Relaxed structures from a DFT study of Cu substituting for Al at the coincidence interface of RuAl(110) with Ti(0001)

They can include metastable forms and reference structures, such as a clean host or a free molecule. Learned potentials proposed many of the starting structures, and made any amorphous part.

A periodic cell (Al59CuRu60Ti72), relaxed in r2SCAN with the first 38 atoms held:
192
Lattice="8.9482 4.2182 0 -2.9827 12.6547 0 -0.1492 -0.9537 22.2344" pbc="T T T"
Ti 2.856 1.254 19.24
Ti 2.778 13.701 19.25
Ti -0.05 1.439 19.283
Ti -1.22 3.969 19.327
Ti 4.975 8.47 19.323
Ti 6.72 10.925 19.283
Ti 3.974 11.203 19.319
Ti 5.659 13.474 19.33
Ti 6.041 5.853 19.366
Ti 3.259 6.085 19.406
Ti 0.498 6.358 19.377
Ti 2.273 8.807 19.404
Ti -0.477 9.043 19.405
Ti 7.348 3.346 19.546
Ti 4.458 3.516 19.536
Ti 1.592 3.727 19.467
Ti 1.17 11.446 19.471
Ti -1.696 11.624 19.53
Ru 5.856 7.551 21.419
Ru 5.816 11.782 21.43
Ru -0.094 3.385 21.458
Ru 2.894 3.369 21.535
Ru -0.136 7.584 21.454
Ru 2.866 7.565 21.456
Ru -0.166 11.747 21.544
Ru 2.815 11.728 21.479
Ru -0.139 -0.886 21.566
Ru 5.859 3.344 21.566
Al 1.38 1.241 21.705
Al 4.337 1.221 21.696
Al -1.605 5.46 21.748
Al 4.301 13.88 21.736
Al 4.407 5.44 21.793
Al 7.379 5.45 21.752
Al 1.424 5.458 21.792
Al -1.681 9.682 21.786
Al 1.304 9.677 21.804
Al 4.324 9.673 21.759
Ru 0.037 2.193 1.522
Ru 3.005 2.184 1.506
Al 1.525 4.297 1.514
Al 4.506 4.291 1.54
Al 7.478 4.292 1.546
Ru 0.025 6.403 1.542
Ru 6.011 6.408 1.549
Al -1.484 8.507 1.497
Al 1.51 8.512 1.502
Al 4.505 8.515 1.494
Al 7.493 8.517 1.491
Ru 5.988 10.619 1.535
Al -1.48 12.73 1.539
Al 1.503 12.725 1.516
Al 4.48 12.723 1.496
Ru 2.989 14.828 1.517
Ru 5.961 14.829 1.543
Ru 3.023 6.405 1.562
Ru -0.001 10.616 1.565
Ru 3 10.618 1.554
Ru 0.016 0.069 3.635
Al 1.519 2.181 3.649
Al 4.493 2.179 3.649
Ru 0.028 4.292 3.619
Ru 3.009 4.288 3.632
Ru 5.99 4.288 3.64
Ru 0.017 8.508 3.617
Ru 3.005 8.509 3.614
Ru 5.995 8.514 3.611
Ru 0.017 12.722 3.628
Ru 2.997 12.722 3.623
Ru 5.98 12.725 3.617
Al -1.466 6.401 3.67
Al 1.515 6.399 3.672
Al 4.507 6.401 3.673
Al 7.49 6.401 3.661
Al -1.485 10.614 3.677
Al 1.505 10.615 3.678
Al 4.495 10.616 3.671
Al 4.483 14.833 3.663
Al 1.526 4.293 5.731
Al 4.502 4.291 5.744
Al -1.472 8.51 5.724
Al 1.509 8.512 5.72
Al 4.5 8.512 5.713
Al 7.494 8.512 5.714
Al -1.482 12.727 5.729
Al 1.491 12.725 5.731
Al 4.491 12.727 5.719
Ru 0.024 2.18 5.757
Ru 3.006 2.18 5.754
Al 7.484 4.29 5.759
Ru 0.029 6.404 5.781
Ru 3.01 6.403 5.774
Ru 5.993 6.401 5.765
Ru 0.013 10.619 5.783
Ru 2.998 10.618 5.779
Ru 5.989 10.621 5.776
Ru 3.001 14.836 5.765
Ru 5.981 14.838 5.776
Al 1.516 2.191 7.837
Al 4.479 2.174 7.846
Ru 0.045 4.297 7.846
Ru 3.003 8.51 7.838
Ru 6.007 8.507 7.822
Ru 2.979 12.724 7.828
Ru 5.975 12.719 7.843
Ru 0.05 0.064 7.903
Ru 3.029 4.299 7.876
Ru 5.994 4.288 7.888
Al -1.459 6.4 7.889
Al 1.53 6.399 7.898
Al 4.504 6.403 7.876
Al 7.495 6.388 7.851
Ru 0.023 8.504 7.859
Al -1.485 10.601 7.91
Al 1.495 10.619 7.899
Al 4.493 10.611 7.886
Ru -0.043 12.718 7.872
Al 4.495 14.84 7.873
Al 4.548 8.499 9.819
Al 7.539 8.488 9.827
Al 1.438 12.723 9.832
Al 4.433 12.715 9.822
Al 1.565 4.294 9.879
Al 4.512 4.296 9.926
Al 7.476 4.273 9.927
Al -1.499 8.477 9.865
Al 1.529 8.498 9.873
Ru 2.973 2.166 10.05
Ru 0.05 2.181 10.054
Ru 6.024 6.431 10.078
Cu -1.516 12.714 10.056
Ru 2.963 14.801 10.066
Ru 0.038 6.378 10.194
Ru 3.044 6.444 10.161
Ru -0.013 10.595 10.196
Ru 2.991 10.619 10.173
Ru 5.988 10.584 10.162
Ru 5.96 14.779 10.162
Ti 4.396 2.039 12.045
Ti 1.512 2.229 12.076
Ti 7.582 6.566 12.054
Ti 4.298 14.496 12.11
Ti 4.718 6.765 12.17
Ti 6.378 9.167 12.213
Ti 3.64 9.414 12.23
Ti 5.402 11.865 12.227
Ti 2.641 12.131 12.209
Ti -0.159 12.359 12.242
Ti -0.033 -0.118 12.33
Ti 0.224 4.745 12.266
Ti 1.926 7.025 12.333
Ti -0.811 7.315 12.325
Ti 0.937 9.775 12.292
Ti -1.825 10.026 12.268
Ti 6.009 4.293 12.382
Ti 3.091 4.523 12.353
Ti 2.892 1.304 14.496
Ti 0.056 1.522 14.522
Ti 5.55 13.459 14.526
Ti 2.744 13.73 14.492
Ti 7.406 3.372 14.63
Ti 4.527 3.595 14.633
Ti 1.683 3.823 14.617
Ti -1.136 4.031 14.572
Ti 6.189 5.952 14.555
Ti 3.379 6.15 14.619
Ti 0.551 6.359 14.645
Ti 5.006 8.467 14.586
Ti 2.214 8.716 14.626
Ti -0.577 8.965 14.597
Ti 6.68 10.829 14.585
Ti 3.885 11.088 14.555
Ti 1.091 11.361 14.594
Ti -1.692 11.6 14.625
Ti 4.334 1.962 16.969
Ti 1.47 2.182 16.98
Ti 7.589 6.615 16.981
Ti 4.803 6.864 17.02
Ti -0.784 7.394 17.022
Ti 6.478 9.255 17.014
Ti 3.683 9.512 17.002
Ti 0.888 9.749 17.036
Ti -1.918 9.957 17.032
Ti 5.335 11.854 16.974
Ti 2.518 12.061 17.007
Ti 4.204 14.396 16.993
Ti -0.131 -0.184 17.092
Ti 5.976 4.257 17.113
Ti 3.147 4.497 17.118
Ti 0.339 4.761 17.077
Ti 2.011 7.134 17.067
Ti -0.292 12.262 17.06

A periodic cell (Al59CuRu60Ti72), relaxed in r2SCAN with the first 38 atoms held:
192
Lattice="8.9482 4.2182 0 -2.9827 12.6547 0 -0.1492 -0.9537 22.2344" pbc="T T T"
Ti 2.856 1.254 19.24
Ti 2.778 13.701 19.25
Ti -0.05 1.439 19.283
Ti -1.22 3.969 19.327
Ti 4.975 8.47 19.323
Ti 6.72 10.925 19.283
Ti 3.974 11.203 19.319
Ti 5.659 13.474 19.33
Ti 6.041 5.853 19.366
Ti 3.259 6.085 19.406
Ti 0.498 6.358 19.377
Ti 2.273 8.807 19.404
Ti -0.477 9.043 19.405
Ti 7.348 3.346 19.546
Ti 4.458 3.516 19.536
Ti 1.592 3.727 19.467
Ti 1.17 11.446 19.471
Ti -1.696 11.624 19.53
Ru 5.856 7.551 21.419
Ru 5.816 11.782 21.43
Ru -0.094 3.385 21.458
Ru 2.894 3.369 21.535
Ru -0.136 7.584 21.454
Ru 2.866 7.565 21.456
Ru -0.166 11.747 21.544
Ru 2.815 11.728 21.479
Ru -0.139 -0.886 21.566
Ru 5.859 3.344 21.566
Al 1.38 1.241 21.705
Al 4.337 1.221 21.696
Al -1.605 5.46 21.748
Al 4.301 13.88 21.736
Al 4.407 5.44 21.793
Al 7.379 5.45 21.752
Al 1.424 5.458 21.792
Al -1.681 9.682 21.786
Al 1.304 9.677 21.804
Al 4.324 9.673 21.759
Ru 0.036 2.191 1.523
Ru 3.004 2.181 1.505
Al 1.524 4.295 1.513
Al 4.505 4.289 1.539
Al 7.478 4.29 1.549
Ru 0.024 6.401 1.542
Ru 6.01 6.407 1.549
Al -1.486 8.506 1.499
Al 1.51 8.509 1.504
Al 4.504 8.513 1.493
Al 7.491 8.515 1.491
Ru 5.987 10.618 1.534
Al -1.482 12.728 1.54
Al 1.502 12.723 1.517
Al 4.48 12.721 1.495
Ru 2.989 14.826 1.516
Ru 5.961 14.827 1.542
Ru 3.022 6.403 1.562
Ru -0.002 10.614 1.565
Ru 2.998 10.616 1.554
Ru 0.018 0.067 3.639
Al 1.517 2.177 3.648
Al 4.489 2.175 3.648
Ru 0.027 4.29 3.617
Ru 3.007 4.285 3.631
Ru 5.987 4.282 3.638
Ru 0.014 8.505 3.618
Ru 3.005 8.508 3.616
Ru 5.991 8.509 3.611
Ru 0.014 12.718 3.629
Ru 2.997 12.718 3.621
Ru 5.976 12.718 3.619
Al -1.469 6.396 3.668
Al 1.515 6.399 3.673
Al 4.504 6.396 3.675
Al 7.488 6.397 3.662
Al -1.487 10.61 3.676
Al 1.504 10.61 3.679
Al 4.493 10.613 3.672
Al 4.483 14.828 3.661
Al 1.524 4.288 5.726
Al 4.5 4.287 5.745
Al 7.472 4.283 5.748
Al -1.474 8.504 5.722
Al 1.509 8.506 5.723
Al 4.494 8.508 5.715
Al 7.489 8.507 5.713
Al -1.474 12.718 5.75
Al 1.497 12.721 5.72
Al 4.475 12.72 5.731
Ru 0.024 2.175 5.758
Ru 2.999 2.174 5.755
Ru 0.025 6.399 5.777
Ru 3.007 6.398 5.778
Ru 5.989 6.397 5.767
Ru 0.012 10.613 5.783
Ru 2.996 10.616 5.781
Ru 5.985 10.616 5.776
Ru 2.998 14.828 5.759
Ru 5.978 14.827 5.773
Al 1.517 2.163 7.841
Al 4.484 2.183 7.843
Ru 0.046 4.285 7.839
Ru 3.003 8.498 7.845
Ru 5.999 8.503 7.821
Ru 5.97 12.717 7.839
Ru 0.012 0.052 7.88
Ru 3.016 4.29 7.873
Ru 5.994 4.284 7.892
Al -1.464 6.388 7.888
Al 1.524 6.394 7.898
Al 4.504 6.391 7.882
Al 7.485 6.39 7.853
Ru 0.013 8.494 7.857
Al -1.478 10.609 7.891
Al 1.493 10.597 7.915
Al 4.485 10.614 7.886
Ru 0.034 12.712 7.878
Ru 2.936 12.714 7.859
Al 4.474 14.817 7.863
Al 4.547 8.491 9.824
Al 7.534 8.479 9.823
Al 4.415 12.703 9.821
Al 1.562 4.277 9.873
Al 4.509 4.294 9.923
Al 7.467 4.266 9.932
Al -1.509 8.473 9.856
Al 1.517 8.473 9.875
Al -1.504 12.697 9.891
Ru 2.996 2.156 10.05
Cu 1.444 12.711 10.014
Ru 0.037 2.179 10.052
Ru 6.026 6.426 10.095
Ru 2.951 14.794 10.062
Ru 5.944 14.766 10.125
Ru 0.028 6.359 10.19
Ru 3.04 6.43 10.169
Ru -0.006 10.573 10.211
Ru 2.972 10.596 10.169
Ru 5.983 10.583 10.16
Ti 1.522 2.204 12.041
Ti 4.411 2.066 12.067
Ti 7.58 6.582 12.094
Ti 4.298 14.511 12.083
Ti 4.725 6.784 12.193
Ti 6.395 9.179 12.209
Ti 3.659 9.443 12.221
Ti -1.821 10.051 12.242
Ti 5.418 11.887 12.222
Ti 2.66 12.142 12.188
Ti 3.095 4.531 12.35
Ti 0.235 4.745 12.268
Ti 1.94 7.035 12.336
Ti -0.794 7.333 12.308
Ti 0.956 9.79 12.302
Ti -0.148 12.355 12.277
Ti -0.031 -0.098 12.359
Ti 5.997 4.314 12.379
Ti 2.899 1.314 14.502
Ti 0.069 1.536 14.526
Ti 3.89 11.102 14.543
Ti 5.561 13.485 14.52
Ti 2.753 13.733 14.48
Ti 7.394 3.381 14.631
Ti 4.534 3.609 14.64
Ti 1.69 3.823 14.609
Ti -1.134 4.044 14.581
Ti 6.195 5.956 14.568
Ti 3.38 6.156 14.626
Ti 0.557 6.37 14.641
Ti 5.016 8.482 14.589
Ti 2.226 8.719 14.625
Ti -0.578 8.98 14.586
Ti 6.689 10.844 14.582
Ti 1.114 11.377 14.603
Ti -1.679 11.598 14.627
Ti 4.337 1.963 16.968
Ti 1.475 2.186 16.98
Ti 7.592 6.62 16.988
Ti 4.805 6.87 17.022
Ti -0.781 7.397 17.017
Ti 6.48 9.26 17.015
Ti 3.684 9.517 16.996
Ti 0.888 9.751 17.037
Ti -1.916 9.956 17.03
Ti 5.337 11.858 16.971
Ti 2.521 12.065 17.006
Ti 4.206 14.399 16.987
Ti -0.131 -0.184 17.093
Ti 5.978 4.261 17.115
Ti 3.149 4.499 17.118
Ti 0.344 4.766 17.076
Ti 2.013 7.139 17.069
Ti -0.291 12.264 17.064

A periodic cell (Al59CuRu60Ti72), relaxed in r2SCAN with the first 38 atoms held:
192
Lattice="8.9482 4.2182 0 -2.9827 12.6547 0 -0.1492 -0.9537 22.2344" pbc="T T T"
Ti 2.856 1.254 19.24
Ti 2.778 13.701 19.25
Ti -0.05 1.439 19.283
Ti -1.22 3.969 19.327
Ti 4.975 8.47 19.323
Ti 6.72 10.925 19.283
Ti 3.974 11.203 19.319
Ti 5.659 13.474 19.33
Ti 6.041 5.853 19.366
Ti 3.259 6.085 19.406
Ti 0.498 6.358 19.377
Ti 2.273 8.807 19.404
Ti -0.477 9.043 19.405
Ti 7.348 3.346 19.546
Ti 4.458 3.516 19.536
Ti 1.592 3.727 19.467
Ti 1.17 11.446 19.471
Ti -1.696 11.624 19.53
Ru 5.856 7.551 21.419
Ru 5.816 11.782 21.43
Ru -0.094 3.385 21.458
Ru 2.894 3.369 21.535
Ru -0.136 7.584 21.454
Ru 2.866 7.565 21.456
Ru -0.166 11.747 21.544
Ru 2.815 11.728 21.479
Ru -0.139 -0.886 21.566
Ru 5.859 3.344 21.566
Al 1.38 1.241 21.705
Al 4.337 1.221 21.696
Al -1.605 5.46 21.748
Al 4.301 13.88 21.736
Al 4.407 5.44 21.793
Al 7.379 5.45 21.752
Al 1.424 5.458 21.792
Al -1.681 9.682 21.786
Al 1.304 9.677 21.804
Al 4.324 9.673 21.759
Ru 0.037 2.196 1.523
Ru 3.006 2.187 1.505
Al 1.525 4.299 1.513
Al 4.507 4.293 1.538
Al 7.479 4.293 1.548
Ru 0.027 6.405 1.541
Ru 6.012 6.411 1.549
Al -1.483 8.509 1.496
Al 1.512 8.514 1.504
Al 4.508 8.517 1.496
Al 7.494 8.519 1.491
Ru 5.989 10.62 1.533
Al -1.48 12.732 1.54
Al 1.504 12.728 1.516
Al 4.483 12.725 1.493
Ru 2.991 14.831 1.516
Ru 5.963 14.831 1.543
Ru 3.025 6.407 1.562
Ru 0 10.618 1.565
Ru 3.001 10.62 1.555
Ru 0.019 0.077 3.636
Al 1.522 2.185 3.648
Al 4.494 2.183 3.647
Ru 0.03 4.297 3.618
Ru 3.012 4.295 3.629
Ru 5.987 4.292 3.639
Ru 0.018 8.507 3.617
Ru 3.01 8.51 3.617
Ru 5.999 8.517 3.615
Ru 0.02 12.728 3.628
Ru 3.002 12.725 3.618
Ru 5.984 12.726 3.614
Al -1.464 6.402 3.668
Al 1.518 6.405 3.673
Al 4.51 6.405 3.675
Al 7.49 6.405 3.662
Al -1.482 10.619 3.677
Al 1.508 10.616 3.679
Al 4.499 10.618 3.671
Al 4.487 14.837 3.661
Al 1.529 4.298 5.725
Al 7.476 4.298 5.745
Al -1.466 8.514 5.722
Al 1.515 8.515 5.723
Al 4.505 8.517 5.715
Al 7.506 8.518 5.727
Al -1.48 12.731 5.733
Al 1.504 12.732 5.718
Al 4.495 12.731 5.717
Ru 0.028 2.193 5.755
Ru 3.009 2.192 5.754
Al 4.494 4.299 5.757
Ru 0.033 6.405 5.779
Ru 3.012 6.405 5.776
Ru 5.994 6.41 5.769
Ru 0.017 10.62 5.784
Ru 3.006 10.621 5.778
Ru 5.997 10.625 5.776
Ru 3.002 14.845 5.76
Ru 5.982 14.841 5.774
Al 1.517 2.175 7.836
Al 4.487 2.197 7.847
Al 7.503 6.412 7.849
Ru 3.018 8.52 7.84
Ru 6.017 8.514 7.825
Ru 0.005 12.724 7.846
Ru 2.987 12.731 7.826
Ru 5.988 12.73 7.842
Ru 0.005 0.067 7.876
Ru 0.096 4.305 7.871
Ru 2.984 4.302 7.901
Ru 5.988 4.299 7.888
Al -1.448 6.401 7.89
Al 1.534 6.421 7.909
Al 4.499 6.399 7.879
Ru 0.023 8.52 7.858
Al -1.482 10.621 7.897
Al 1.508 10.619 7.897
Al 4.503 10.625 7.885
Al 4.488 14.837 7.872
Al 4.561 8.51 9.818
Al 7.564 8.51 9.832
Al 1.459 12.744 9.831
Al 4.441 12.727 9.824
Al 4.504 4.318 9.927
Al 7.469 4.291 9.925
Al -1.489 8.504 9.867
Al 1.541 8.525 9.867
Al -1.512 12.727 9.877
Ru 2.982 2.196 10.049
Ru 0.057 2.208 10.051
Cu 1.568 4.313 10.057
Ru 6.037 6.446 10.072
Ru 2.973 14.818 10.076
Ru 0.053 6.419 10.172
Ru 3.04 6.463 10.166
Ru 0.006 10.63 10.208
Ru 3 10.629 10.169
Ru 5.996 10.596 10.165
Ru 5.955 14.793 10.158
Ti 4.386 2.036 12.045
Ti 1.509 2.18 12.077
Ti 7.582 6.56 12.06
Ti 4.707 6.747 12.14
Ti 4.286 14.482 12.14
Ti 6.367 9.154 12.206
Ti 3.624 9.404 12.219
Ti 5.388 11.852 12.236
Ti 2.622 12.118 12.221
Ti -0.038 -0.12 12.338
Ti 3.074 4.512 12.343
Ti 0.243 4.71 12.264
Ti 1.909 7.015 12.31
Ti -0.829 7.271 12.299
Ti 0.92 9.744 12.31
Ti -1.841 10.012 12.287
Ti -0.159 12.344 12.257
Ti 5.995 4.289 12.38
Ti 2.891 1.283 14.504
Ti 0.043 1.51 14.525
Ti 5.54 13.448 14.535
Ti 2.734 13.715 14.498
Ti 7.392 3.366 14.637
Ti 4.518 3.587 14.629
Ti 1.675 3.8 14.601
Ti -1.145 4.028 14.57
Ti 6.176 5.946 14.556
Ti 3.367 6.14 14.613
Ti 0.544 6.341 14.638
Ti 4.996 8.458 14.581
Ti 2.208 8.697 14.628
Ti -0.59 8.939 14.59
Ti 6.67 10.818 14.586
Ti 3.874 11.072 14.554
Ti 1.08 11.34 14.614
Ti -1.702 11.584 14.631
Ti 4.333 1.96 16.971
Ti 1.469 2.179 16.985
Ti 7.584 6.612 16.981
Ti 4.797 6.86 17.016
Ti -0.787 7.384 17.016
Ti 6.473 9.249 17.015
Ti 3.678 9.506 17
Ti 0.883 9.739 17.041
Ti -1.916 9.949 17.035
Ti 5.331 11.848 16.975
Ti 2.516 12.056 17.009
Ti 4.204 14.394 17.001
Ti -0.134 -0.189 17.094
Ti 5.973 4.254 17.113
Ti 3.144 4.493 17.117
Ti 0.336 4.756 17.077
Ti 2.007 7.127 17.062
Ti -0.294 12.258 17.064

A periodic cell (Al59CuRu60Ti72), relaxed in r2SCAN with the first 38 atoms held:
192
Lattice="8.9482 4.2182 0 -2.9827 12.6547 0 -0.1492 -0.9537 22.2344" pbc="T T T"
Ti 2.856 1.254 19.24
Ti 2.778 13.701 19.25
Ti -0.05 1.439 19.283
Ti -1.22 3.969 19.327
Ti 4.975 8.47 19.323
Ti 6.72 10.925 19.283
Ti 3.974 11.203 19.319
Ti 5.659 13.474 19.33
Ti 6.041 5.853 19.366
Ti 3.259 6.085 19.406
Ti 0.498 6.358 19.377
Ti 2.273 8.807 19.404
Ti -0.477 9.043 19.405
Ti 7.348 3.346 19.546
Ti 4.458 3.516 19.536
Ti 1.592 3.727 19.467
Ti 1.17 11.446 19.471
Ti -1.696 11.624 19.53
Ru 5.856 7.551 21.419
Ru 5.816 11.782 21.43
Ru -0.094 3.385 21.458
Ru 2.894 3.369 21.535
Ru -0.136 7.584 21.454
Ru 2.866 7.565 21.456
Ru -0.166 11.747 21.544
Ru 2.815 11.728 21.479
Ru -0.139 -0.886 21.566
Ru 5.859 3.344 21.566
Al 1.38 1.241 21.705
Al 4.337 1.221 21.696
Al -1.605 5.46 21.748
Al 4.301 13.88 21.736
Al 4.407 5.44 21.793
Al 7.379 5.45 21.752
Al 1.424 5.458 21.792
Al -1.681 9.682 21.786
Al 1.304 9.677 21.804
Al 4.324 9.673 21.759
Ru 0.037 2.195 1.523
Ru 3.005 2.185 1.507
Al 1.525 4.299 1.512
Al 4.506 4.292 1.537
Al 7.479 4.293 1.545
Ru 0.026 6.404 1.541
Ru 6.012 6.411 1.55
Al -1.484 8.509 1.496
Al 1.512 8.513 1.503
Al 4.506 8.516 1.495
Al 7.494 8.519 1.494
Ru 5.988 10.62 1.535
Al -1.48 12.731 1.541
Al 1.503 12.727 1.517
Al 4.481 12.725 1.494
Ru 2.99 14.83 1.516
Ru 5.962 14.831 1.542
Ru 3.024 6.406 1.561
Ru 0 10.617 1.565
Ru 3 10.619 1.555
Ru 0.017 0.073 3.637
Al 4.493 2.183 3.649
Ru 0.032 4.296 3.62
Ru 3.009 4.294 3.629
Ru 5.99 4.292 3.635
Ru 0.018 8.51 3.615
Ru 3.007 8.51 3.616
Ru 5.996 8.513 3.614
Ru 0.017 12.729 3.629
Ru 3.001 12.727 3.621
Ru 5.981 12.724 3.614
Al 1.518 2.185 3.65
Al -1.465 6.401 3.669
Al 1.517 6.403 3.671
Al 4.507 6.405 3.675
Al 7.493 6.404 3.664
Al -1.484 10.618 3.675
Al 1.508 10.619 3.679
Al 4.497 10.617 3.673
Al 4.485 14.836 3.661
Al 1.536 4.298 5.739
Al 4.503 4.296 5.738
Al -1.472 8.513 5.721
Al 1.516 8.515 5.72
Al 4.502 8.515 5.717
Al 7.495 8.516 5.715
Al -1.48 12.731 5.732
Al 1.502 12.73 5.721
Al 4.492 12.731 5.718
Ru 0.027 2.188 5.763
Ru 3.005 2.191 5.756
Al 7.465 4.296 5.755
Ru 0.033 6.408 5.778
Ru 3.01 6.404 5.775
Ru 5.994 6.404 5.767
Ru 0.014 10.619 5.781
Ru 3.003 10.622 5.782
Ru 5.994 10.623 5.777
Ru 3.003 14.844 5.761
Ru 5.98 14.84 5.773
Al 1.527 2.194 7.846
Al 4.487 2.174 7.846
Ru 0.055 4.3 7.844
Ru 3.005 8.519 7.842
Ru 6.016 8.518 7.826
Ru -0.006 12.721 7.849
Ru 2.988 12.726 7.831
Ru 5.982 12.731 7.843
Ru 0.006 0.069 7.87
Ru 3.066 4.305 7.897
Ru 5.95 4.294 7.915
Al -1.453 6.407 7.891
Al 1.537 6.401 7.899
Al 4.508 6.419 7.882
Al 7.482 6.394 7.856
Ru 0.025 8.511 7.854
Al -1.482 10.614 7.895
Al 1.501 10.62 7.897
Al 4.5 10.619 7.886
Al 4.481 14.845 7.873
Al 4.56 8.514 9.821
Al 7.542 8.497 9.828
Al 1.455 12.736 9.836
Al 4.436 12.726 9.826
Al 1.582 4.306 9.879
Al 7.464 4.287 9.923
Al -1.487 8.499 9.865
Al 1.528 8.507 9.871
Al -1.515 12.729 9.877
Ru 0.044 2.2 10.048
Ru 3.006 2.192 10.058
Cu 4.51 4.312 10.097
Ru 6.018 6.43 10.095
Ru 3.057 6.462 10.149
Ru 2.956 14.824 10.078
Ru 5.958 14.792 10.145
Ru 0.038 6.385 10.19
Ru 0.001 10.622 10.207
Ru 2.994 10.621 10.17
Ru 5.994 10.603 10.162
Ti 1.52 2.194 12.048
Ti 4.401 2.014 12.101
Ti 7.569 6.569 12.069
Ti 4.282 14.497 12.099
Ti 4.713 6.79 12.175
Ti 6.375 9.174 12.208
Ti 3.629 9.419 12.221
Ti 5.392 11.863 12.241
Ti 2.637 12.128 12.213
Ti -0.04 -0.111 12.345
Ti 3.121 4.496 12.339
Ti 0.229 4.73 12.267
Ti 1.922 6.996 12.288
Ti -0.822 7.301 12.326
Ti 0.927 9.748 12.316
Ti -1.837 10.027 12.279
Ti -0.157 12.348 12.255
Ti 5.975 4.305 12.351
Ti 2.879 1.289 14.506
Ti 0.051 1.526 14.523
Ti 5.547 13.465 14.531
Ti 2.75 13.705 14.5
Ti 7.38 3.372 14.616
Ti 4.529 3.587 14.634
Ti 1.686 3.809 14.601
Ti -1.148 4.03 14.572
Ti 6.178 5.941 14.561
Ti 3.366 6.135 14.615
Ti 0.551 6.357 14.634
Ti 5.004 8.469 14.588
Ti 2.215 8.688 14.614
Ti -0.592 8.958 14.597
Ti 6.676 10.823 14.589
Ti 3.872 11.074 14.558
Ti 1.092 11.355 14.605
Ti -1.698 11.587 14.634
Ti 4.333 1.96 16.977
Ti 1.469 2.182 16.98
Ti 7.585 6.615 16.984
Ti 4.798 6.861 17.017
Ti -0.785 7.389 17.022
Ti 6.474 9.252 17.016
Ti 3.679 9.508 17.002
Ti 0.888 9.743 17.038
Ti -1.915 9.951 17.039
Ti 5.33 11.853 16.973
Ti 2.517 12.058 17.012
Ti 4.206 14.4 16.994
Ti -0.134 -0.187 17.092
Ti 5.975 4.256 17.111
Ti 3.145 4.494 17.116
Ti 0.338 4.758 17.073
Ti 2.009 7.129 17.062
Ti -0.293 12.258 17.063
